Formula & Symmetry & Theory & Remark & Result & measured \\
\hline
corundum-type indium sesquioxide & - & r2SCAN meta-GGA & - & ε_∞ (r2SCAN) 4.47 & In2O3 (Ia-3): electronic permittivity 4.5 \\
ReAsSe & Pmn21 & r²SCAN+rVV10 & - & average volume per atom 17.7 Å^3/atom & - \\
scheelite-type BiF4Li & - & r2SCAN meta-GGA & - & density 6.23 g/cm^3; decomposition energy (negative if stable) -1 meV atom⁻¹; E_coh 4.03 eV/atom & - \\
Br2FSr & I4/mmm, #139 & r²SCAN+rVV10 & - & magnetic moment 0.00 μ_B/atom & - \\
AlBCs2S4 & C2, #5 & r²SCAN+rVV10 & - & average volume per atom 28.0 Å^3/atom & - \\
CaIn8 & Fmmm, #69 & r2SCAN meta-GGA & - & magnetic moment 0.00 μ_B/atom & - \\
yttrium palladium borocarbide & I4/mmm, #139 & DFT (PBE) & - & density 7.24 g/cm^3; decomposition energy (negative if stable) 69 meV atom⁻¹; E_coh 5.83 eV/atom; density of states at the Fermi level 0.50 per eV per atom & - \\
HLiPd & P4/mmm, #123 & isotropic Eliashberg theory in r²SCAN & - & T_c (iso. Eliashberg, r2SCAN) 0.5 K & - \\
B2CIr2La & I4/mmm, #139 & linear response in PBEsol & - & electron-phonon coupling parameter λ_el-ph 0.33 & - \\
Ca6Ge2Se3S5 & R3m & an optimally tuned hybrid with spin-orbit coupling & - & computed band gap E_g 1.85 eV & - \\
PbSc2Te & P-6m2, #187 & r²SCAN+rVV10 & - & average volume per atom 26.3 Å^3/atom & - \\
Na3SCl & R3c & r²SCAN, of the electrons alone, at long wavelengths & - & refractive index anisotropy (Δn) 0.007; index of refraction (n) 1.656 & - \\
AuCu3-type LaTl3 & - & r2SCAN meta-GGA & - & ρ(300 K) for 8 nm × 8 nm wire from r2SCAN 38.8 uOhm cm & - \\
B2 ScZn & - & r2SCAN meta-GGA & - & density 4.96 g/cm^3; decomposition energy (negative if stable) -56 meV atom⁻¹; E_coh 3.16 eV/atom; density of states at the Fermi level 0.75 per eV per atom & - \\
Na2PbSe2 & P-3m1, #164 & r²SCAN+rVV10 & - & density 5.08 g/cm^3; decomposition energy (negative if stable) 34 meV atom⁻¹; E_coh 3.14 eV/atom & - \\
CuLi2NbS4 & P-42m, #111 & r2SCAN meta-GGA & - & density 2.46 g/cm^3; decomposition energy (negative if stable) 30 meV atom⁻¹; E_coh 4.27 eV/atom & - \\
cesium trichlorotitanate(III) & P-6m2, #187 & DFT (PBE) & - & formation energy per atom -1.75 eV/atom & CsTiCl3 (P63/mmc): formation enthalpy -245.7 kcal/mol \\
ZrZnAl2 & P4/mmm & r2SCAN meta-GGA & - & magnetic moment 0.00 μ_B/atom & - \\
NaLaSb2 & P4/nmm & r²SCAN+rVV10 & - & density 5.75 g/cm^3; decomposition energy (negative if stable) 32 meV atom⁻¹; E_coh 3.68 eV/atom; density of states at the Fermi level 0.21 per eV per atom & - \\
HoIO4 & Pca2_1, #29 & r²SCAN+D4 & - & lowest zone-center optical phonon frequency 52 1/cm; maximum zone-center phonon frequency with LO-TO splitting 804 1/cm; smallest principal static dielectric constant 9.52 & - \\
FeCrO3 & R-3 & r²SCAN+U & - & density 5.21 g/cm^3; decomposition energy (negative if stable) 5 meV atom⁻¹ & FeCrO3 (R-3c): density 5 g/cm³ \\
CaLa3Se3Sn & Pm-3m, #221 & r²SCAN+rVV10 & - & magnetic moment 0.00 μ_B/atom & - \\
Hf2N4Ta & I4/mmm, #139 & r2SCAN meta-GGA & - & magnetic moment 0.00 μ_B/atom & - \\
tantalum monocarbide & P6_3/mmc, #194 & r²SCAN, for the best-conducting or the mean polarisation & above a zero of ε1 at 1.25 eV that is too damped to count & energy of the first plasmon for the polarisation of highest conductivity or averaged over polarisations 23.73 eV & - \\